formula; space group; system; theory; ionization energy [eV]
(310)-oriented orthorhombic Cu2SiSe2S surface; Cmc21, no. 36; terminated by Se (out of SiSe2S) over Cu, SiSeS (out of SiSe2S) and Cu, from the bulk band edges; HSE06; 5.66
(011)-oriented monoclinic V2Mg2O7 surface; C2/c, no. 15; terminated by 2 O over O, from the bulk band edges; r2SCAN; 8.53
(011)-oriented orthorhombic PdK2S2 surface; Immm, no. 71; terminated by K over S, from the bulk band edges; r2SCAN; 3.47
(110)-oriented orthorhombic Ge3O4 surface; Pbam, no. 55; terminated by Ge over O, from the bulk band edges; HSE06; 5.52
(11-20)-oriented rhombohedral IrLa6O12 surface; R-3, no. 148; terminated by La over O, from the bulk band edges; r2SCAN; 3.67
Sr2BN2F; Pnma; (001) surface, ending in Sr over N, from the bulk band edges; r2SCAN; 4.41
(010)-oriented double perovskite PtMgLa2O6 surface; -; terminated by 2 O over La, from the bulk band edges; r2SCAN; 5.44
EuAsO4; I41/amd; (110) surface, ending in 2 O over EuAs, from the bulk band edges; r2SCAN; 7.78
(0001)-oriented rhombohedral MnP2S6 surface; R3, no. 146; terminated by 3 S over P, from the bulk band edges; HSE06; 6.73
Ba2B2O5; P21/c; (001) surface, ending in O over Ba, from the bulk band edges; r2SCAN; 4.71
(100)-oriented tetragonal FeInAs2O8 surface; I-4m2, no. 119; terminated by 2 O over FeInAs2O4, from the bulk band edges; r²SCAN+U; 8.44
(001)-oriented orthorhombic ZrBaO3 surface; Imma, no. 74; terminated by a half layer of O over BaZrO, from the bulk band edges; HSE06; 6.98
C12H8Cl2FeN4; P21/c; (010) surface, ending in Cl over Fe, from the bulk band edges; r²SCAN+rVV10; 5.72
(110)-oriented tetragonal Cu2AgPSe4 surface; I-42m, no. 121; terminated by AgPSe2 over Se, from the bulk band edges; HSE06; 6.13
(11-4)-oriented monoclinic V2FeAg3O8 surface; C2/c, no. 15; terminated by O over O and O, from the bulk band edges; HSE06; 7.63
(101)-oriented tetragonal ordered BeSn0.5Ge0.5P2 surface; I-4, no. 82; terminated by P over Be, from the bulk band edges; HSE06; 5.48